rock-salt lanthanum antimonide, (110) surface plane, film thickness 6.8 Å by PBEsol → average nearest-neighbor distance 3.180 Å, geometric slab thickness excluding atomic radii 4.638 Å, shortest interatomic distance 3.131 Å
w-boron nitride (No. 186), (11$\bar{2}$0) surface plane, film thickness 5.1 Å by PBE → average nearest-neighbor distance 1.466 Å, geometric slab thickness excluding atomic radii 3.735 Å, shortest interatomic distance 1.421 Å
ordered CdS$_{0.6}$Se$_{0.4}$ (No. 160), (11$\bar{2}$0) surface plane, film thickness 6.3 Å by PBEsol → average nearest-neighbor distance 2.500 Å, geometric slab thickness excluding atomic radii 4.697 Å, shortest interatomic distance 2.453 Å
TiMoC (P3m1), (11-20) surface, 4.5 Å film by PBE → average nearest-neighbor distance 2.039 Å, geometric slab thickness excluding atomic radii 2.995 Å, shortest interatomic distance 2.004 Å
NaCl-type chromium monotelluride, (001) surface plane, film thickness 14.3 Å by PBE → average nearest-neighbor distance 2.818 Å, geometric slab thickness excluding atomic radii 11.67 Å, shortest interatomic distance 2.797 Å
ordered Hf$_{0.5}$Ti$_{0.5}$S$_{2}$ (No. 7), (010) surface plane, film thickness 6.2 Å by r2SCAN → average nearest-neighbor distance 2.349 Å, geometric slab thickness excluding atomic radii 5.501 Å, shortest interatomic distance 2.244 Å
SnGeSSe (P21/m), sheet, 2 layers by rev-vdW-DF2 → average nearest-neighbor distance 2.555 Å, thickness t measured between outermost atomic centres 19.50 Å, mean interlayer distance 11.28 Å
ZrSeTe (No. 164), sheet, 1-layer slab by PBE+D3(BJ) → average nearest-neighbor distance 2.751 Å, thickness t measured between outermost atomic centres 3.405 Å, lattice parameter along the a axis 3.820 Å
HfTiO4 (P-421m), (001) surface, 12.3 Å film by PBEsol → average nearest-neighbor distance 1.884 Å, geometric slab thickness excluding atomic radii 10.86 Å, shortest interatomic distance 1.824 Å
barium tungstate (No. 141), (110) surface plane, film thickness 5.7 Å by r2SCAN → average nearest-neighbor distance 1.927 Å, geometric slab thickness excluding atomic radii 4.779 Å, shortest interatomic distance 1.773 Å
fluorite-type cobalt disilicide, (110) surface plane, film thickness 9.4 Å by PBEsol → average nearest-neighbor distance 2.285 Å, geometric slab thickness excluding atomic radii 7.515 Å, shortest interatomic distance 2.280 Å
CsAsF6 (R-3), (11-20) surface, 11.1 Å film by r2SCAN → average nearest-neighbor distance 1.914 Å, geometric slab thickness excluding atomic radii 10.46 Å, shortest interatomic distance 1.736 Å
ScNbO4 (I41/a), (001) surface, 10.6 Å film by PBE → average nearest-neighbor distance 1.922 Å, geometric slab thickness excluding atomic radii 10.13 Å, shortest interatomic distance 1.850 Å
Bi$_{2}$Tl (No. 191), (11$\bar{2}$0) surface plane, film thickness 14.4 Å by PBE → average nearest-neighbor distance 3.281 Å, geometric slab thickness excluding atomic radii 11.41 Å, shortest interatomic distance 3.170 Å
LiZn, (001) film, about 7 Å thick, with Ag for the outermost Li by LDA → average nearest-neighbor distance 2.566 Å, thickness t measured between outermost atomic centres 6.053 Å, nearest-neighbor distance between a substituted site and the rest of the film 2.599 Å
NaGa4, (100) film, about 8 Å thick, with Al for the outermost Ga by PBEsol → average nearest-neighbor distance 2.699 Å, thickness t measured between outermost atomic centres 6.771 Å, nearest-neighbor distance between a substituted site and the rest of the film 2.587 Å
NbHf$_{2}$N$_{3}$ (No. 63), (001) surface plane, film thickness 8.9 Å by PBEsol → average nearest-neighbor distance 2.170 Å, geometric slab thickness excluding atomic radii 7.098 Å, shortest interatomic distance 2.106 Å
ruthenium diboride (No. 59), (100) surface plane, film thickness 4.3 Å by r2SCAN → average nearest-neighbor distance 1.862 Å, geometric slab thickness excluding atomic radii 2.689 Å, shortest interatomic distance 1.709 Å
Cu$_{2}$Pt (No. 11), (010) surface plane, film thickness 5.4 Å by r2SCAN → average nearest-neighbor distance 2.501 Å, geometric slab thickness excluding atomic radii 3.946 Å, shortest interatomic distance 2.481 Å
Pt$_{3}$CrSe$_{8}$ (No. 10), sheet, 1-layer slab by rev-vdW-DF2 → average nearest-neighbor distance 2.515 Å, thickness t measured between outermost atomic centres 2.911 Å, lattice parameter along the a axis 3.662 Å, lattice parameter b 12.45 Å
CdPt$_{2}$Sr$_{2}$ (No. 71), (100) surface plane, film thickness 6.8 Å by PBEsol → average nearest-neighbor distance 2.798 Å, geometric slab thickness excluding atomic radii 4.807 Å, shortest interatomic distance 2.559 Å
TaScC$_{2}$ (No. 166), (11$\bar{2}$0) surface plane, film thickness 9.5 Å by PBEsol → average nearest-neighbor distance 2.129 Å, geometric slab thickness excluding atomic radii 7.878 Å, shortest interatomic distance 2.036 Å
distorted antiperovskite Ca$_{3}$NAs, (001) surface plane, film thickness 13.3 Å by PBEsol → average nearest-neighbor distance 2.463 Å, geometric slab thickness excluding atomic radii 12.26 Å, shortest interatomic distance 2.208 Å
NiPdSi$_{2}$ (No. 11), (001) surface plane, film thickness 5.9 Å by PBE → average nearest-neighbor distance 2.324 Å, geometric slab thickness excluding atomic radii 4.742 Å, shortest interatomic distance 2.282 Å